Q: What does DFT-r2SCAN give for Ra3Ac4O9 (R3, no. 146) (metal: Li)?
A: The cathodic limit vs. Li is 0.45 V and the Li capacity of the first reduction step is 31 mAh/g.